{"formula": "Si", "case": "aluminum substitutional neighboring an arsenic substitutional, lowest-energy configuration for each charge state", "xc": "HSE06 hybrid DFT", "ΔEf (q = 0) at a hydrostatic volume change ΔV/V0 = -1.5% [meV]": 64, "ΔEf (q = 0) at a hydrostatic volume change ΔV/V0 = +1.5% [meV]": -64, "formation energy relative to the unstrained crystal at -2% biaxial strain in the (001) plane, most stable orientation, defect charge 0 [meV]": 102, "formation energy relative to the unstrained crystal at +2% biaxial strain in the (001) plane, most stable orientation, defect charge 0 [meV]": -112, "change in defect formation energy at -1% strain under uniaxial stress along [110] for charge state 0, most favorable orientation [meV]": 22, "change in defect formation energy at +1% strain under uniaxial stress along [110] for charge state 0, most favorable orientation [meV]": -28}
{"formula": "HfO2", "sg": "Pca21", "case": "N on O's site next to Ti on Hf's site, in its lowest form at each charge", "xc": "HSE06 hybrid DFT", "remark": "not checked against measurements", "change in charged-state formation energy at EF = VBM, q = +1, hydrostatic ΔV/V = -1.5% [meV]": -30, "change in charged-state formation energy at EF = VBM, q = +1, hydrostatic ΔV/V = +1.5% [meV]": 13, "change in defect formation energy at -2% biaxial strain in the (001) plane for charge state +1, with the Fermi level at the VBM [meV]": -146, "change in defect formation energy at +2% biaxial strain in the (001) plane for charge state +1, with the Fermi level at the VBM [meV]": 56, "ΔEf (q = +1, EF = E_VBM) at -1% strain under uniaxial stress along [100] [meV]": -49, "ΔEf (q = +1, EF = E_VBM) at +1% strain under uniaxial stress along [100] [meV]": 38}